First-principles data

According to r2SCAN molecular dynamics, the recoil ejection of O from the surface of initially bare Ru(0001), then modified (added O: 4.0 per nm²) (kick along the outward normal to the O atom, which has 3 O-Ru bonds to the surface and is outermost, 0.76 nm² cell at 0 K, one trajectory after a recoil of 6.472 eV) has a kinetic energy of the O along the normal (at 6.33 fs) of 4.99 eV, a kinetic energy of the O along the normal (at 14.24 fs) of 2.54 eV, a kinetic energy of the O along the normal (at 25.95 fs) of 1.07 eV, a kinetic energy of the O along the normal (at 40.03 fs) of 0.55 eV and a kinetic energy of the O along the normal (at 64.03 fs) of 0.26 eV.

At the r2SCAN molecular dynamics level, the recoil ejection of O from the surface of rearranged form of α-cristobalite SiO2(101) with NH2 (12.33 eV O recoil perpendicular to and away from the surface, site 2.29 Å below the outermost atom, 2 O–Si surface bonds, cell area 1.63 nm², 0 K, one run) shows a kinetic energy of the O along the normal (at 56.78 fs) of 1.28 eV, a kinetic energy of the O along the normal (at 70.28 fs) of 1.21 eV and a kinetic energy of the O along the normal (at 83.78 fs) of 1.18 eV.

According to r2SCAN molecular dynamics, the recoil ejection of O from the surface of initially bare TiN(100), then modified (N replaced by O: 8.4 per nm²) (9.712 eV O recoil perpendicular to and away from the surface, site 0.18 Å below the outermost atom, 5 O–Ti surface bonds, cell area 0.71 nm², 0 K, one run) has a kinetic energy of the O along the normal (at 5.03 fs) of 9.22 eV, a kinetic energy of the O along the normal (at 10.28 fs) of 7.96 eV, a kinetic energy of the O along the normal (at 15.07 fs) of 6.37 eV, a kinetic energy of the O along the normal (at 21.73 fs) of 4.29 eV, a kinetic energy of the O along the normal (at 29.98 fs) of 2.78 eV and a kinetic energy of the O along the normal (at 38.29 fs) of 2.02 eV.

At the r2SCAN molecular dynamics level, the recoil ejection of O from the surface of clean monoclinic HfO2(-111) surface (one trajectory with 10.97 eV imparted along the outward normal to the topmost atom, O, held to the surface by 2 O-Hf bonds, 1.31 nm² surface cell at 0 K) shows a kinetic energy of the O along the normal (at 56.59 fs) of 1.34 eV and a kinetic energy of the O along the normal (at 69.07 fs) of 1.16 eV.